Computed values

Formula	Symmetry	Case	Functional	Remark	Largest atomic spin magnetic moment [μB]
LiTl₂TiCl₆	-	(101̄0)-oriented slab, ≈12-Å-thick layer with the outermost Cl substituted by Br, indices in the ordered crystal's lattice basis	hybrid DFT (HSE06)	-	0.849
BaMoF6	-	(11-20) film, about 11 Å thick (on the ordered crystal's own axes), with H for the outermost F	hybrid DFT (HSE06)	-	1.781
HoCu₂In	#225	(110) slab, 4.6 Å slab	DFT (PBEsol)	-	3.455
SrV₄O₁₀	#2	-	DFT (r2SCAN)	-	0.620
ZrVSi₂O₇	#5	-	DFT (r2SCAN)	-	2.627
cobalt(II) pyrovanadate (Co₂V₂O₇)	#12	(010) slab, 12.7 Å slab	hybrid DFT (HSE06)	-	2.695
GdF3	Pnma	(100) surface, 9.8 Å film	N12	-	6.782
Mg2CrCo3S8	R-3m	-	DFT (LDA)	not the ground state	2.743